* hexagonal MoNbB4(11-20) (P6/mmm), 6.2 Å thick film: DFT (PBE) calculated energy gap 0.0 eV
* rhombohedral Zn3Cd2S3Se2 (R3m): DFT (PBE) calculated energy gap 1.2 eV
* trigonal In2SeS (P3m1), nanosheet, 3 monolayers: HSE06@PBE calculated energy gap 1.5 eV
* monoclinic Au5Li2(100) (C2/m), 9.4 Å thick film: DFT (PBEsol) calculated energy gap 0.0 eV
* rhombohedral cesium monoxide (R-3m): DFT (PBE) calculated energy gap 0.5 eV; vs measured: band gap = 2.1 eV (n-type, approximate)
* trigonal Sn2CuAu(11-20) (P-3m1), 6.3 Å thick film: RPBE calculated energy gap 0.0 eV
* monoclinic Ge5STe4 (Cm): DFT-LDA calculated energy gap 0.5 eV
* orthorhombic arsenic mononitride (Cmc2_1), nanosheet, 2 monolayers: GLLB-SC calculated energy gap 2.7 eV